Computed values

| Formula | Symmetry | Case | Method | Remark | Result |
|---|---|---|---|---|---|
| Ti2CN | Amm2 | neutral N vacancy (site 2 of 3), 24-atom cell | DFT (PBEsol) | - | density of states within about 0.4 eV of the Fermi level 0.299 states/eV per atom |
| tungsten monophosphide | P-6m2 | O_P center, 1 in 18 | r2SCAN meta-GGA | - | density of states within about 0.4 eV of the Fermi level 0.384 states/eV per atom |
| MgMnGe | P4/nmm | - | r2SCAN meta-GGA | - | net moment 0.9 μB per atom |
| SiSn | Cm | neutral Sn vacancy (site 5 of 5), 30-atom cell | DFT (PBEsol) | - | mean outward shift of the defect site's first shell of neighbours -0.802 Å; largest shift of a host atom 2.588 Å |
| Hf2ZrS3Se3 | P3m1 | As_S center (site 3 of 3), 1 in 12 | PBE+D3(BJ) | - | substitution energy 2.7 eV |
| MnFeCoNi | Pmm2 | (110) facet, 4.0 Å film | DFT (PBEsol) | doubtful | density of states within about 0.2 eV of the Fermi level 1.070 states/eV per atom |
| ZrSnSe4 | P2/m | 2D sheet, 1 layer | DFT-LDA | - | work function 6.1 eV |
| ditantalum pentoxide | Cmmm | V_O[0] center (site 2 of 3), 28-atom cell, Ta-rich | MACE-MPA-0 (machine-learned potential) | - | defect formation energy 1.4 eV |
| MoRu | P-6m2 | (11-20) surface, 9.6 Å film | DFT (PBEsol) | - | density of states within about 0.2 eV of the Fermi level 0.998 states/eV per atom |
| SrPdPt | Imma | - | WC | - | density of states within about 0.4 eV of the Fermi level 0.526 states/eV per atom |
| NbMo2 | P-3m1 | (10-10) facet, 13.1 Å film | WC | doubtful: it includes the strain energy of another functional's geometry | surface energy 2.6 J/m² |
| Ca2OsH6 | Fm-3m | (111) facet, 16.5 Å film | DFT (PBEsol) | - | surface energy 0.6 J/m² |